DFT-PBE gives orthorhombic RuV3O8 [Cmmm, no. 65] (remark: doubtful) a volume per atom of 10.1 Å3/atom.

GLLB-SC predicts that HfTi3O8 [Cm] has a CBM effective mass of 0.91 m0.

DFT-PBE gives monoclinic ZrSi3O8 [C2, no. 5] a formation enthalpy of -2.75 eV per atom.

DFT-PBE gives orthorhombic MgSnSiO5 [Amm2, no. 38] (+2.4% uniaxial strain along [001], other dimensions held) (remark: doubtful) a directionally averaged hole effective mass (harmonic mean) of 2.867 m0.